With LDA, we obtain for CaSr2 in I4/mmm, No. 139 (remark: doubtful: the average over energy may be far from the value at the Fermi level itself, and can even change the other way) an electronic density of states near the Fermi level (within about 0.2 eV) of 1.175 states/eV per atom.